Compound	Symmetry	Functional	Result
orthorhombic KBaPSe4	Pnma, No. 62	r2SCAN+rVV10	E(VB) − E(VB−1) 0.00 eV
Tl3VSe2S2	Fmm2	r2SCAN+rVV10 shifted to the HSE06 gap	long-wavelength limit of the optical refractive index n∞ 2.90; high-frequency relative permittivity 8.39; real part of the complex refractive index at 589 nm 3.42; optical anisotropy Δn in the long-wavelength limit 0.038; optical anisotropy Δn (589 nm) 0.246; threshold energy for direct absorption of 1 per micrometer 2.15 eV
orthorhombic LiY6In5	Cmmm, No. 65	DFT-r2SCAN	lightness (L*) 80; CIELAB red-green coordinate a* -1; b* value 2; CIELAB chroma C* 2
Co2MnO6	Cmce	r2SCAN+U+rVV10	dNN(Co–O) 1.87 angstrom; dNN(Mn–O) 1.89 angstrom
orthorhombic Sr3Hf2O7	Ccce, No. 68	DFT-r2SCAN	electron density-of-states effective mass 1.3 m₀; conduction-band effective DOS at 300 K 3.9e+19 cm^-3; energy offset of the second conduction band from the first 0.00 eV; hole effective mass 2.5 m₀; m*_DOS,h 4.4 m₀; NV (300 K) 2.3e+20 cm^-3
tetragonal Ca2Au3ZnGa4	P-4m2, No. 115	DFT-r2SCAN	shear modulus 21.8 GPa; elastic modulus (E) 60.0 GPa; Poisson's ratio σ 0.38; calculated density 8.49 g cm⁻³; incompressibility K 79.2 GPa; universal anisotropy index A^U 0.40
tetragonal AgHgF4	I4/mcm, No. 140	DFT-r2SCAN	in-plane (ab) hole effective mass 17 m₀
monoclinic Fe3Ni6Cu	P2_1/m, No. 11	DFT-r2SCAN	formation energy from the elements -0.05 eV/atom